[DFT (r2SCAN)] Mo [Im-3m], Si-F pair (Si on Mo's site and F off-centre on a vacant Mo site), 108-site supercell, 3.28 Å apart, on lattice sites 3.15 Å apart, sharing 2 host neighbours, F beside 5 Mo: closest F-Mo contact = 2.19 Å, off-center displacement of F = 1.04 Å